Crystal & Space group & Case & Functional & Remark & Result \\
\hline
BAs & F-43m & in shear on (111) along [11-2], other stresses relaxed & r2SCAN meta-GGA & - & strain normal to the plane (at 21% shear strain) 0.9 %; strain normal to the plane (at 24.5% shear strain) 1.0 %; strain normal to the plane (at 28% shear strain) 1.1 %; strain normal to the plane (at 31.5% shear strain) 1.1 %; strain normal to the plane (at 35% shear strain) 1.1 %; strain normal to the plane (at 38.5% shear strain) 1.2 % \\
zirconium diboride (ZrB$_2$) & P6/mmm, #191 & AlB2-type structure, in shear on (11-20) along [0001], other stresses relaxed & r2SCAN meta-GGA & - & strain normal to the plane (at 1.4% shear strain) 0.0 %; strain normal to the plane (at 3.5% shear strain) 0.1 %; strain normal to the plane (at 7% shear strain) 0.4 %; strain normal to the plane (at 10.5% shear strain) 0.8 %; strain normal to the plane (at 14% shear strain) 1.4 %; strain normal to the plane (at 17.5% shear strain) 2.4 % \\
Au & Fm-3m & in shear on (001) along [100], other stresses relaxed & r2SCAN meta-GGA & - & strain normal to the plane (at 7% shear strain) 1.9 %; strain normal to the plane (at 10.5% shear strain) 3.5 % \\
gallium arsenide (GaAs) & F$\bar{4}$3m, #216 & in shear on (001) along [110], other stresses relaxed & r2SCAN meta-GGA & - & strain normal to the plane (at 21% shear strain) 3.7 %; strain normal to the plane (at 24.5% shear strain) 4.7 %; strain normal to the plane (at 28% shear strain) 5.9 %; strain normal to the plane (at 31.5% shear strain) 7.3 %; strain normal to the plane (at 35% shear strain) 11.3 % \\
aluminum nitride (AlN) & P6$_3$mc, #186 & ordered alloy with Ga substituting for 1 of 8 Al atoms, wurtzite structure, neutral Al7GaN8 cell of symmetry P3m1, in shear on (10-10) along [-12-10], other stresses relaxed & r2SCAN meta-GGA & - & strain normal to the plane (at 1.4% shear strain) 0.0 %; strain normal to the plane (at 3.5% shear strain) 0.1 %; strain normal to the plane (at 7% shear strain) 0.4 %; strain normal to the plane (at 10.5% shear strain) 0.9 %; strain normal to the plane (at 14% shear strain) 1.5 %; strain normal to the plane (at 17.5% shear strain) 2.2 % \\
indium phosphide (InP) & F$\bar{4}$3m, #216 & in biaxial tension in (100), equal strains in the plane, free along its normal & r2SCAN meta-GGA & - & strain normal to the plane (at 23% biaxial strain) -33.2 %; strain normal to the plane (at 24% biaxial strain) -46.6 % \\
germanium (Ge) & Fd$\bar{3}$m, #227 & in shear on (111) along [1-10], other stresses relaxed & r2SCAN meta-GGA & - & strain normal to the plane (at 21% shear strain) 0.7 %; strain normal to the plane (at 24.5% shear strain) 0.7 %; strain normal to the plane (at 28% shear strain) 0.5 %; strain normal to the plane (at 31.5% shear strain) 0.4 % \\
magnesium oxide (MgO) & Fm$\bar{3}$m, #225 & in shear on (001) along [100], other stresses relaxed & r2SCAN meta-GGA & - & strain normal to the plane (at 1.4% shear strain) 0.0 %; strain normal to the plane (at 3.5% shear strain) 0.1 %; strain normal to the plane (at 7% shear strain) 0.4 %; strain normal to the plane (at 10.5% shear strain) 0.9 %; strain normal to the plane (at 14% shear strain) 1.9 %; strain normal to the plane (at 17.5% shear strain) 3.3 % \\
C & Fd-3m & in shear on (001) along [100], other stresses relaxed & r2SCAN meta-GGA & past the first instability in r2SCAN & strain normal to the plane (at 31.5% shear strain) 7.2 %; strain normal to the plane (at 35% shear strain) 8.8 %; strain normal to the plane (at 38.5% shear strain) 10.5 %; strain normal to the plane (at 42% shear strain) 12.6 % \\
Si3N4 & P63/m & β-Si3N4-type structure, in biaxial tension in (0001), equal strains in the plane, free along its normal & r2SCAN meta-GGA & - & strain normal to the plane (at 0.8% biaxial strain) -0.3 %; strain normal to the plane (at 2% biaxial strain) -0.7 %; strain normal to the plane (at 4% biaxial strain) -1.2 %; strain normal to the plane (at 6% biaxial strain) -1.6 %; strain normal to the plane (at 8% biaxial strain) -1.9 %; strain normal to the plane (at 10% biaxial strain) -2.2 % \\
gallium nitride (GaN) & P6$_3$mc, #186 & ordered alloy with Cd substituting for 1 of 8 Ga atoms, wurtzite structure, neutral Ga7CdN8 cell of symmetry P3m1, in shear on (10-10) along [-12-10], other stresses relaxed & r2SCAN meta-GGA & run without spin, though a magnetic state lies lower at the highest stress & strain normal to the plane (at 1.4% shear strain) 0.0 %; strain normal to the plane (at 3.5% shear strain) 0.1 %; strain normal to the plane (at 7% shear strain) 0.3 %; strain normal to the plane (at 10.5% shear strain) 0.6 %; strain normal to the plane (at 14% shear strain) 1.1 %; strain normal to the plane (at 17.5% shear strain) 1.6 % \\
cobalt disilicide (CoSi$_2$) & Fm$\bar{3}$m, #225 & fluorite-type structure, in shear on (001) along [100], other stresses relaxed & r2SCAN meta-GGA & past the first instability in r2SCAN & strain normal to the plane (at 28% shear strain) -3.2 %; strain normal to the plane (at 29.1% shear strain) -3.2 %; strain normal to the plane (at 30.3% shear strain) -3.4 %; strain normal to the plane (at 31.5% shear strain) -3.6 % \\
nickel (Ni) & Fm$\bar{3}$m, #225 & in shear on (001) along [100], other stresses relaxed & DFT (PBEsol) & - & strain normal to the plane (at 1.4% shear strain) 0.1 %; strain normal to the plane (at 3.5% shear strain) 0.3 %; strain normal to the plane (at 7% shear strain) 1.1 %; strain normal to the plane (at 10.5% shear strain) 2.3 %; strain normal to the plane (at 12.2% shear strain) 3.1 %; strain normal to the plane (at 14% shear strain) 4.0 % \\
silicon (Si) & Fd$\bar{3}$m, #227 & ordered alloy with Sn substituting for 1 of 32 Si atoms, neutral Si31Sn cell of symmetry I-43m, in shear on (111) along [11-2], other stresses relaxed & r2SCAN meta-GGA & - & strain normal to the plane (at 1.4% shear strain) 0.0 %; strain normal to the plane (at 3.5% shear strain) 0.0 %; strain normal to the plane (at 7% shear strain) 0.1 %; strain normal to the plane (at 10.5% shear strain) 0.1 %; strain normal to the plane (at 14% shear strain) 0.2 %; strain normal to the plane (at 17.5% shear strain) 0.1 % \\
tantalum nitride (TaN) & P$\bar{6}$m2, #187 & WC-type structure, in shear on (10-11) along [-12-10], other stresses relaxed & r2SCAN meta-GGA & - & strain normal to the plane (at 21% shear strain) 3.5 % \\
titanium (Ti) & P6$_3$/mmc, #194 & in shear on (0001) along [2-1-10], other stresses relaxed & r2SCAN meta-GGA & in r2SCAN the structure is unstable, or nearly so, even before it's strained & strain normal to the plane (at 21% shear strain) 0.4 % \\
lithium niobate (LiNbO$_3$) & R3c, #161 & LiNbO3-type structure, in biaxial tension in (0001), equal strains in the plane, free along its normal & r2SCAN meta-GGA & past the first instability in r2SCAN & strain normal to the plane (at 6% biaxial strain) -2.6 %; strain normal to the plane (at 8% biaxial strain) -2.7 %; strain normal to the plane (at 8.5% biaxial strain) -2.8 %; strain normal to the plane (at 9% biaxial strain) -2.6 %; strain normal to the plane (at 10% biaxial strain) -2.5 %; strain normal to the plane (at 12% biaxial strain) -1.7 % \\
silicon carbide (SiC) & P6$_3$mc, #186 & 4H polytype, in shear on (0001) along [1-100], other stresses relaxed & r2SCAN meta-GGA & - & strain normal to the plane (at 21% shear strain) 0.6 %; strain normal to the plane (at 24.5% shear strain) 0.6 %; strain normal to the plane (at 28% shear strain) 0.6 %; strain normal to the plane (at 28.9% shear strain) 0.6 %; strain normal to the plane (at 29.3% shear strain) 0.6 % \\
ruthenium aluminide (RuAl) & Pm$\bar{3}$m, #221 & under a constant hydrostatic pressure of 8 GPa, in shear on (110) along [001], other stresses relaxed, stress and strain counted from the hydrostatic state & r2SCAN meta-GGA & run without spin, though a magnetic state lies lower at the highest stress & strain normal to the plane (at 1.4% shear strain) 0.0 %; strain normal to the plane (at 3.5% shear strain) 0.2 %; strain normal to the plane (at 7% shear strain) 0.7 %; strain normal to the plane (at 10.5% shear strain) 1.4 %; strain normal to the plane (at 14% shear strain) 2.4 %; strain normal to the plane (at 17.5% shear strain) 3.6 % \\
ZnO & P63mc & wurtzite structure, in shear on (10-10) along [0001], other stresses relaxed & r2SCAN meta-GGA & past the first instability in r2SCAN & strain normal to the plane (at 31.5% shear strain) -6.5 %; strain normal to the plane (at 32.6% shear strain) -7.0 %; strain normal to the plane (at 35% shear strain) -8.2 % \\
lithium tantalate (LiTaO$_3$) & R3c, #161 & LiNbO3-type structure, in shear on (0001) along [2-1-10], other stresses relaxed & r2SCAN meta-GGA & - & strain normal to the plane (at 15.8% shear strain) 2.2 %; strain normal to the plane (at 17.5% shear strain) 2.9 % \\
tantalum (Ta) & Im$\bar{3}$m, #229 & in shear on (110) along [1-11], other stresses relaxed & r2SCAN meta-GGA & - & strain normal to the plane (at 1.4% shear strain) 0.0 %; strain normal to the plane (at 3.5% shear strain) 0.0 %; strain normal to the plane (at 7% shear strain) 0.1 %; strain normal to the plane (at 10.5% shear strain) 0.0 %; strain normal to the plane (at 11.4% shear strain) -0.2 % \\
copper (Cu) & Fm$\bar{3}$m, #225 & in shear on (001) along [100], other stresses relaxed & r2SCAN meta-GGA & - & strain normal to the plane (at 12.2% shear strain) 4.0 % \\
ruthenium (Ru) & P6$_3$/mmc, #194 & under a constant hydrostatic pressure of 4 GPa, in shear on (0001) along [1-100], other stresses relaxed, stress and strain counted from the hydrostatic state & r2SCAN meta-GGA & - & strain normal to the plane (at 17.5% shear strain) 2.4 % \\